First-principles data

Q: What does PBE give for monoclinic Sn4Se5S3 in Cm (ε_[100] = -0.5%, uniaxial)?
A: The distance from Sn to its farthest first-shell neighbor is 2.750 Å and the average strain perpendicular to the loading direction is 0.110 %.